DFT results

Task: estimate the r²SCAN result for the Nb5C4H (0 0 1) surface (space group No. 87) (remark: on (001), N next to Nb, H to C).
Answer: DFT-r2SCAN energy of side-by-side NH3 dissociation products 0.03 eV

Q: What does r²SCAN give for the TiNi14Al (1 0 1) surface (space group No. 123) (remark: on the TiNi7 side of (101), N next to Ni and Ti, H to Ni)?
A: The DFT-r2SCAN energy of side-by-side NH3 dissociation products is -1.69 eV.